Formula & Space group & Functional & Remark & Mixing energy relative to Co$_{5}$Cu and Ni$_{5}$Cu in the Cm structure [meV per atom] \\
\hline
CoNi$_{4}$Cu & #8 & PBEsol & doubtful: it includes the strain energy of another functional's geometry & -5.816 \\